Calculated properties

crystal, symmetry, case, method, remark, result
monoclinic HfO2, P21/c, "interstitial Fe, charge 0, spin 1, about C1 symmetry, nucleus: O with 3 Hf at 2.06 to 2.18 Å, 2.52 Å from the atom with the most spin", HSE06, -, "a_iso(¹⁷O) -10.8 MHz; axial component of the ¹⁷O hyperfine tensor, (A∥ − A_iso)/2 -2.50 MHz; nuclear quadrupole coupling constant of ¹⁷O 1.68 MHz; η 0.48; atomic spin population (Voronoi partitioning) 0.019 electrons; net s-electron spin within the atom's projector augmented-wave sphere 0.002 electrons"
quartz (SiO2), "P3221, #154", "Ga substituting for Si paired with a H interstitial (Ga_Si–H_i), charge -1, spin 1/2, about C1 symmetry, nucleus: O with 1 Si at 1.58 Å and 1 Ga at 1.84 Å, 1.84 Å from the atom with the most spin", HSE06, this charge is never the stable one, "a_iso(¹⁷O) -62.9 MHz; axial component of the ¹⁷O hyperfine tensor, (A∥ − A_iso)/2 -13.1 MHz; nuclear quadrupole coupling constant of ¹⁷O -3.60 MHz; η 0.87; atomic spin population (Voronoi partitioning) 0.081 electrons; net s-electron spin within the atom's projector augmented-wave sphere 0.007 electrons"
wurtzite ZnO, P63mc, "C on O's site, charge -1, spin 1/2, about C1 symmetry, nucleus: O with 4 Zn at 1.96 to 2.04 Å, 3.19 Å from the atom with the most spin", PBEsol on HSE06 geometries, -, "a_iso(¹⁷O) -23.2 MHz; axial component of the ¹⁷O hyperfine tensor, (A∥ − A_iso)/2 -6.82 MHz; nuclear quadrupole coupling constant of ¹⁷O -0.21 MHz; atomic spin population (Voronoi partitioning) 0.044 electrons"
Si2N2O, "Cmc21, #36", "Fe substituting for Si (Fe_Si), charge -1, spin 5/2, about C1 symmetry, nucleus: O with 1 Si at 1.58 Å and 1 Fe at 1.82 Å, 1.82 Å from the atom with the most spin", PBEsol on HSE06 geometries, -, "a_iso(¹⁷O) -13.4 MHz; axial component of the ¹⁷O hyperfine tensor, (A∥ − A_iso)/2 -1.61 MHz; nuclear quadrupole coupling constant of ¹⁷O -2.66 MHz; atomic spin population (Voronoi partitioning) 0.217 electrons"
sapphire (Al2O3), -, "In substituting for Al (In_Al), charge +1, spin 1/2, about C1 symmetry, nucleus: O with 3 Al at 1.86 to 2.06 Å and 1 In at 2.37 Å, with the most spin", HSE06, -, "a_iso(¹⁷O) -46.2 MHz; axial component of the ¹⁷O hyperfine tensor, (A∥ − A_iso)/2 -83.2 MHz; nuclear quadrupole coupling constant of ¹⁷O -9.08 MHz; η 0.31; atomic spin population (Voronoi partitioning) 0.515 electrons; net s-electron spin within the atom's projector augmented-wave sphere 0.009 electrons"
HfSiO4, "I41/amd, #141", "O vacancy (V_O), charge -3, spin 1/2, about Cs symmetry, nucleus: O with 1 Si at 1.62 Å and 2 Hf at 2.16 to 2.17 Å, 3.69 Å from the atom with the most spin, mean of 2 alike", HSE06, the state is in doubt, "a_iso(¹⁷O) -18.0 MHz; axial component of the ¹⁷O hyperfine tensor, (A∥ − A_iso)/2 -2.54 MHz; nuclear quadrupole coupling constant of ¹⁷O -2.74 MHz; η 0.84; atomic spin population (Voronoi partitioning) 0.041 electrons; net s-electron spin within the atom's projector augmented-wave sphere 0.002 electrons"
rutile TiO2, P42/mnm, "Fe on Ti's site, charge 0, spin 2, about D2h symmetry, nucleus: O with 2 Ti at 1.88 to 1.89 Å and 1 Fe at 2.05 Å, 2.05 Å from the atom with the most spin, mean of 2 alike", PBEsol on HSE06 geometries, -, "a_iso(¹⁷O) -15.7 MHz; axial component of the ¹⁷O hyperfine tensor, (A∥ − A_iso)/2 -2.10 MHz; nuclear quadrupole coupling constant of ¹⁷O -2.36 MHz; atomic spin population (Voronoi partitioning) 0.075 electrons"
monoclinic Ga2O3, -, "O interstitial paired with an O interstitial (O_i–O_i), charge +1, spin 1/2, about C1 symmetry, nucleus: O with 1 O at 1.43 Å and 1 Ga at 1.86 Å, part of the defect, 2.53 Å from the atom with the most spin", HSE06, this charge is never the stable one, "a_iso(¹⁷O) -0.34 MHz; axial component of the ¹⁷O hyperfine tensor, (A∥ − A_iso)/2 -1.72 MHz; nuclear quadrupole coupling constant of ¹⁷O -19.7 MHz; η 0.42; atomic spin population (Voronoi partitioning) 0.006 electrons; site-projected net spin of p character (PAW sphere) 0.006 electrons"
bixbyite In2O3, Ia-3, "S on O's site, charge +3, spin 1/2, about C1 symmetry, nucleus: O with 4 In at 2.07 to 2.31 Å, 3.26 Å from the atom with the most spin", PBEsol on HSE06 geometries, this charge is never the stable one, "a_iso(¹⁷O) -3.01 MHz; axial component of the ¹⁷O hyperfine tensor, (A∥ − A_iso)/2 -8.87 MHz; nuclear quadrupole coupling constant of ¹⁷O -1.86 MHz; atomic spin population (Voronoi partitioning) 0.056 electrons"
ZnGaInO4, "P2/m, #10", "F substituting for O paired with N substituting for O (F_O–N_O), Ga and Zn ordered in rows, charge +1, spin 1/2, on the O site with 2 Ga and 2 Zn at a mean 2.03 Å and the O site with 3 In and 1 Zn at a mean 2.12 Å, about Cs symmetry, nucleus: O with 2 Ga at 1.88 to 2.21 Å and 2 Zn at 1.96 to 1.98 Å, 2.79 Å from the atom with the most spin, mean of 2 alike", DD-PBE0 on HSE06 geometries, -, "a_iso(¹⁷O) -14.2 MHz; axial component of the ¹⁷O hyperfine tensor, (A∥ − A_iso)/2 -5.80 MHz; nuclear quadrupole coupling constant of ¹⁷O 2.81 MHz; atomic spin population (Voronoi partitioning) 0.031 electrons"
rutile GeO2, -, "O vacancy (V_O), charge +1, spin 1/2, about C2v symmetry, nucleus: O with 3 Ge at 1.88 to 1.91 Å, 1.88 Å from the atom with the most spin, mean of 2 alike", r2SCAN on HSE06 geometries, this charge is never the stable one; in a test radical the isotropic part was over 25% off the all-electron value, "a_iso(¹⁷O) -25.4 MHz; axial component of the ¹⁷O hyperfine tensor, (A∥ − A_iso)/2 -3.76 MHz"